Computed values

- TeS₂ in #18: HSE computed lowest direct bandgap 1.88 eV
- Ge₃MoSe₆ in #1: r2SCAN+rVV10 volume 25.3 A^3/atom